DFT results

Formula	Symmetry	Case	Theory	Work function [eV]
Ba5AgZn4	P4/mmm	(110) surface, 5.7 Å film	HISS	2.4